{"formula": "NaRb2AsBr6", "sg": "P2_1/c, #14", "xc": "r2SCAN+rVV10", "magnitude of e²qQ/h at the Na site [MHz]": 0.233, "max. NQR freq. (Na) [MHz]": 0.126, "electric field gradient Vzz at As [×10²¹ V/m²]": 0.33, "As quadrupolar asymmetry parameter ηQ": 0.73, "magnitude of e²qQ/h at the As site [MHz]": 2.52, "max. NQR freq. (As) [MHz]": 1.37}
{"formula": "CmCoH6", "sg": "R-3m, #166", "xc": "r2SCAN", "magnitude of e²qQ/h at the H site [MHz]": 0.074, "max. NQR freq. (H) [MHz]": 0.063}
{"formula": "Cs2BaPb2S4", "sg": "C2/m", "xc": "r2SCAN+rVV10", "magnitude of e²qQ/h at the Ba site [MHz]": 41.8, "max. NQR freq. (Ba) [MHz]": 20.9, "electric field gradient Vzz at Pb [×10²¹ V/m²]": -23.5, "Pb quadrupolar asymmetry parameter ηQ": 0.03}
{"formula": "VGe2", "sg": "I4/mcm, #140", "xc": "r2SCAN", "magnitude of e²qQ/h at the Ge site [MHz]": 72.1, "max. NQR freq. (Ge) [MHz]": 12.0}
{"formula": "In3ZnPt2La3", "sg": "P-62m, #189", "xc": "r2SCAN", "magnitude of e²qQ/h at the Zn site [MHz]": 4.62, "max. NQR freq. (Zn) [MHz]": 1.38, "electric field gradient Vzz at In [×10²¹ V/m²]": -5.96, "In quadrupolar asymmetry parameter ηQ": 0.80, "magnitude of e²qQ/h at the In site [MHz]": 111, "max. NQR freq. (In) [MHz]": 17.5}
{"formula": "BiGa2CrO6", "sg": "C2/c", "xc": "r2SCAN+U", "magnitude of e²qQ/h at the Ga site [MHz]": 27.1, "max. NQR freq. (Ga) [MHz]": 13.8, "electric field gradient Vzz at Cr [×10²¹ V/m²]": -2.01, "Cr quadrupolar asymmetry parameter ηQ": 0.40, "magnitude of e²qQ/h at the Cr site [MHz]": 7.29, "max. NQR freq. (Cr) [MHz]": 3.74}
{"formula": "Cu3NiCa2Ge4", "sg": "P-4m2, #115", "xc": "r2SCAN", "magnitude of e²qQ/h at the Ni site [MHz]": 0.812, "max. NQR freq. (Ni) [MHz]": 0.406}
{"formula": "MgGa2", "sg": "P6/mmm", "xc": "r2SCAN", "magnitude of e²qQ/h at the Ga site [MHz]": 18.0, "max. NQR freq. (Ga) [MHz]": 9.01}